With PBEsol, we obtain for PbSiGeC in I212121 an average volume per atom of 18.9 Å³ per atom.
With LDA, we obtain for Sn2SiGeO8 in P1 (remark: doubtful: it includes the strain energy of another functional's geometry) a ΔH_f of -1.95 eV atom⁻¹.